Computed values

HSE06 predicts that LaMgGeBr (space group R-3m) has a calculated energy band gap of 1.3 eV.
r2SCAN gives Mg2Ir5AlP2 (space group P4/mbm, no. 127) a calculated energy band gap of 0.0 eV.
HSE06 predicts that Sr6N3H2Br (space group P-3m1, no. 164) has a calculated energy band gap of 2.8 eV.
HSE06 gives Ba3Mo2O8 (space group C2, no. 5) a calculated energy band gap of 2.0 eV.